Simulation summary

additional Br atom in a-Ta₃₆Si₁₄N₅₀, in one cell, at the most stable site, with nearby atoms Ta 2.60, Ta 2.65, Ta 2.75, N 2.82, Ta 2.91, N 2.92, N 2.93, N 2.99 Å away, without zero-point energy by DFT-r2SCAN (remark: not checked against measurements; a most stable site has a host atom moved to another place, and a lower one may have been missed; a learned potential made the glass) -> incorporation energy per atom at the most stable site (Br₂ gas reference) -0.69 eV
slab of Si₀.₅Ge₀.₅(100) with OH and H bonded to the Si and Ge atoms of each dimer, respectively, on alternating sides of the row, etch step (*Ge)2(*GeH)Si(OH) + H2O(g) → (*Ge)(*GeH)Si(OH)2 + *GeH (H2O breaking the Si-Ge back bond), at the Si atom initially bonded to one O (1.66 Å) and three Ge (2.38, 2.39, 2.46 Å), 2.39 Å bond cleaved, 1.22 nm² surface cell by RPBE//r2SCAN+rVV10 (remark: r2SCAN+rVV10 missed its lab check on barriers; one random arrangement of the alloy) -> E(TS) − E(adsorbed reactants) 1.53 eV, transition-state energy relative to the separated reactants 1.33 eV, reverse barrier 1.24 eV
α-cristobalite SiO2(101) with 4.9 single silanols per nm², band of the bend of OH bonded to Si (mixed with the Si-O stretch of OH bonded to Si; motion of the slab's own bonds; one mode per cell) at the reacting site before the step O-SiMe3* + ZrCp(NMe2)3 → O-Zr(C5H5)(NMe2)2* + SiMe3(NMe2) (earlier: SiMe3(NMe2) binds at O-H and loses NMe2 as HNMe2), 1.6 nm² cell by rev-vdW-DF2 (remark: not checked against measurements) -> infrared band strength per cell for out-of-plane polarisation 4.7 km/mol
single Y adatom on monolayer MoTe₂ by transition-state theory on rev-vdW-DF2 with r2SCAN+rVV10's prefactor (remark: the same calculation in r2SCAN+rVV10 missed its lab check on barriers; a closer site of lower spin may have been missed) -> single-path hopping rate in the most favorable direction at 25 °C 100000 s⁻¹, single-path hopping rate in the most favorable direction at 100 °C 3.1e+06 s⁻¹, single-path hopping rate in the most favorable direction at 250 °C 1.5e+08 s⁻¹, single-path hopping rate in the most favorable direction at 400 °C 1.3e+09 s⁻¹
H–Si(100)(2×1) with one Si–H bond per dimer atom, band of the C-C stretch of CH3 bonded to C (the 3rd highest in wavenumber of 3 such; 2 modes per cell) at the reacting site after the step Si-H* + Mo(NtBu)2(NMe2)2 → Si-Mo(NtBu)2(NMe2)* + HNMe2, slab model with a cell area of 1.2 nm² by rev-vdW-DF2 (remark: the product may have lower forms) -> average length of the bonds undergoing the stretching vibration 1.538 angstrom
TaN (Fm-3m), cleavage on the (110) plane, a cut that shares one atomic plane's atoms between the two sides, with N outermost on one side and Ta on the other by PBEsol on rescaled r2SCAN geometries (remark: not checked against measurements; may be of another magnetic state; in r2SCAN the structure is unstable, or nearly so, even before it's strained; may depend on the slab's thickness; the clean faces are a reconstruction, which may need heat to form; the slab may have begun to change phase, so it may depend on the thickness; the slab has begun to turn into another phase) -> relaxed cleavage energy (sum over both faces, 1×1 cell) 3.80 J m-2
aqueous-phase ligand exchange [Ce(C₂H₄NO₂)₂(H₂O)₅]⁺ + C₂H₄NO₂⁻ → [Ce(C₂H₄NO₂)₃(H₂O)₃] + 2 H₂O, ligand, in any protonation state: glycinate by ωB97M-V/C-PCM//B3LYP-D4 with no outer waters (remark: the same calculation in ωB97M-V/SMD missed its lab check) -> binding constant expressed as log10 K at 25 °C 11.4
amorphous In-Zn mixed oxide with a molar In-to-Zn ratio of 1:3, Zn atom (bonded to 4 O; 3.37 Å from the defect) at an O vacancy (charge +2; the missing O was bonded to 4 Zn; nearest metals Zn at 1.5 Å, Zn at 1.9 Å, Zn at 2.8 Å, Zn at 2.9 Å and Zn at 3.0 Å) by HSE06 on r2SCAN geometries (remark: such values missed their lab check; a learned potential made the glass; includes a lasting rearrangement of the glass) -> ⁶⁷Zn quadrupolar coupling constant C_Q 17.5 MHz